Simulation summary

crystal, symmetry, system, method, remark, result
C₁₄H₂₄N₂NiO₁₅P₄, C2/c, -2% biaxial strain in the (001) plane, HSE06, -, net magnetic moment 0.03 μB/atom
Fe5Pt2, C2/m, on the lattice of Fe5Co2, TM, -, density of states within about 0.2 eV of the Fermi level 0.986 states/eV per atom; spin polarisation near the Fermi level 6.85 %; largest spin moment on one atom 2.454 μB
C₁₂H₁₂N₂Te₂, P1̄, -, HSE06+D3(BJ), doubtful: the cell may not be fully relaxed, calculated band gap 2.12 eV
AlRhNbLi, F4̄3m, -, PBEsol, -, lowest optical phonon at the zone centre (negative if imaginary) 213.0 cm⁻¹
BaAg₄As₂, R3̄m, -, SevenNet-l3i5 (machine-learned potential), -, bulk modulus 53 GPa
CsTe, P6̄2m, at 0.5 GPa, r2SCAN, -, volume 52.6 Å³/atom
CrCdKBr₆, P312, +1% biaxial strain in the (0001) plane, PBEsol+SOC, -, "largest spin moment on one atom 2.913 μB; largest orbital moment on one atom, in size 0.018 μB"
tetragonal TlSe, I4/mcm, -, PBEsol, -, lowest optical phonon at the zone centre (negative if imaginary) 15.50 cm⁻¹